Simulation summary

HSE06 hybrid DFT predicts that the (010) surface of orthorhombic In2GaAsSb2 in #44 (13.5 Å thick layer) has an ionization potential of 4.84 eV.
DFT (PBEsol) gives the (001) surface of tetragonal ordered Sc0.5Al0.5N in #141 (4.2 Å thick layer) a surface energy of 1.49 J/m².